{"compound": "cubic ordered Ca0.5Sr0.5TiO3", "space_group": "Fm-3m, No. 225", "method": "r2SCAN", "calculated direct band gap [eV]": 2.325}
{"compound": "monoclinic NiPdCo2Ge4", "space_group": "Pm, No. 6", "system": "+0.75% biaxial strain in the (001) plane", "method": "PBEsol", "longest center-to-vertex distance in the Co coordination polyhedron [angstrom]": 2.853, "strain perpendicular to the (001) plane [%]": -0.830}
{"compound": "MgMn2F8", "space_group": "I422", "method": "PBE+U", "mean atomic volume [Å^3/atom]": 12.5}
{"compound": "orthorhombic barium titanate", "system": "-1.5% biaxial strain in the (010) plane", "lab value": "unstrained BaTiO3 (P4mm): band gap = 3.1 eV (bulk)", "method": "HSE06", "calculated band gap [eV]": 3.41}
{"compound": "cubic HfCu3CsSe4", "space_group": "P-43m, No. 215", "method": "PBEsol", "formation enthalpy [eV per atom]": -0.50}
{"compound": "monoclinic V4Mn3CdO12", "space_group": "C2/m, No. 12", "method": "PBE+U", "net magnetic moment μ [μB per atom]": 0.25}
{"compound": "WPt", "space_group": "Pmma", "system": "-3% biaxial strain in the (100) plane", "method": "r2SCAN", "longest center-to-vertex distance in the Pt coordination polyhedron [angstrom]": 2.776, "strain perpendicular to the (100) plane [%]": 1.746}
{"compound": "monoclinic MnPb4S2Te3", "space_group": "C2/m, No. 12", "system": "+2% biaxial strain in the (001) plane", "method": "PBE", "max. atomic spin moment ms [μ_B]": 4.681}
{"compound": "rhombohedral SrEuSeTe", "space_group": "R3m, No. 160", "system": "-4.5% uniaxial strain along [0001]", "method": "MACE-MPA-0 (machine-learned potential)", "mean atomic volume [Å^3/atom]": 32.5}
{"compound": "orthorhombic Mo7ZrSi8", "space_group": "Pmmm, No. 47", "method": "MACE-MPA-0 (machine-learned potential)", "remark": "doubtful: it relaxed to a cell whose proportions differ from the given one's by over 8%", "mean atomic volume [Å^3/atom]": 14.6}
{"compound": "tetragonal Al2CoRh", "space_group": "P4/mmm, No. 123", "method": "SevenNet-0 (machine-learned potential)", "bulk modulus [GPa]": 188}
{"compound": "tetragonal AlScLa2O6", "space_group": "P4/mmm, No. 123", "method": "PBEsol", "remark": "doubtful: it includes the strain energy of another functional's geometry", "formation enthalpy [eV per atom]": -3.53}